Calculated properties

bare amorphous HfO2, reaction [C2H6N]* + Ru(EtCp)2 → EtCp* + [C2H6N]Ru(EtCp) (Ru(EtCp)2 = bis(ethylcyclopentadienyl)ruthenium) at a full inhibitor layer of (dimethylamino)trimethylsilane (bound by SiMe3(NMe2) → SiC3H9* + C2H6N*; 0.8 per nm²), 1.19 nm² cell, gas at 10 Pa / transition-state theory on r2SCAN+rVV10 (remark: not checked against measurements; an unconfirmed saddle; one patch of a glass that a learned potential made; with estimated vibrations) / Ea(from adsorbed state, 250 °C) in the Arrhenius rate law 3.71 eV / log10 of the first-order pre-exponential factor for reaction of the adsorbed species in s⁻¹ at 250 °C 13.9 / common logarithm of the forward reaction rate coefficient (per second, from the adsorbed state) at 250 °C -21.9 / log10 γ (γ = reaction probability per collision) at 250 °C -30.3
clean TiN (100) facet, reaction [C6H6N]* + Mo(CO)6 → [C6H6N]Mo(CO)5* + CO at a full inhibitor layer of aniline (bound by aniline → C6H6N* + ½ H2; 4.5 per nm²), 1.78 nm² cell, gas at 10 Pa / transition-state theory on optB88-vdW//r2SCAN+rVV10 (remark: not checked against measurements; from a constrained structure, not a true saddle; with estimated vibrations) / common logarithm of the forward reaction rate coefficient (per second, from the adsorbed state) at 250 °C -39.7
amorphous SiO2 with 4.1 OH/nm², reaction O-[C3H9Si]* + Ir(MeCp)(chd) → O-Ir(chd)* + [C3H9Si]MeCp (Ir(MeCp)(chd) = (1,3-cyclohexadiene)(methylcyclopentadienyl)iridium) at a full inhibitor layer of (dimethylamino)trimethylsilane (bound by SiMe3(NMe2) + H* → SiC3H9* + C2H7N; 2.8 per nm²), less one molecule per cell,, 1.45 nm² cell, gas at 10 Pa / transition-state theory on rev-vdW-DF2//r2SCAN+rVV10 (remark: not checked against measurements; from a constrained structure, not a true saddle; one patch of a glass that a learned potential made; the slab has a lower form; with estimated vibrations) / common logarithm of the forward reaction rate coefficient (per second, from the adsorbed state) at 250 °C -19.8